| Crystal | Space group | Case | Theory | Remark | max. atomic spin moment m$_{s}$ [μ_B] |
|---|---|---|---|---|---|
| SrTiVO5 | C2/c | - | PBEsol | doubtful: differences from other cells or methods may come from unequal k-meshes, smearings or other settings | 0.509 |
| Al$_{5}$As$_{2}$Sb$_{3}$ | R3m | neutral Al vacancy defect (site 5 of 5), 40-atom host supercell | r2SCAN+D3(BJ)-ATM | - | 0.370 |
| ZnFePO5 | P-1 | - | r2SCAN+rVV10 | - | 3.944 |
| Cs$_{2}$VF$_{4}$ | I4/mmm | - | r²SCAN | not the ground state | 2.418 |
| InGa$_{2}$Te$_{3}$ | - | neutral antisite Ga on the Te sublattice (site 6 of 6) in a sheet, 36-atom host supercell | HSE06 | - | 0.138 |
| MnCd$_{15}$As$_{32}$ | I222 | - | LDA | - | 4.639 |
| hexagonal CsVCl$_{3}$ | - | (11-20)-oriented surface, 7.2-Å-thick slab | r2SCAN+rVV10 | not the ground state | 2.596 |
| MgCoO3 | R-3 | (0001) surface, 13.5 Å film | optPBE-vdW | - | 0.731 |